Formula	Symmetry	Method	Rigidity modulus [GPa]	Young modulus [GPa]
Pb₅Ti₆SnO₁₈	Pmm2	r2SCAN+rVV10	48	121